First-principles data

* Ca6SnSiO2 [Fm-3m]: hybrid DFT (HSE06) mixing energy relative to Ca3SiO and Ca3SnO in the Imma structure 7.181 meV atom⁻¹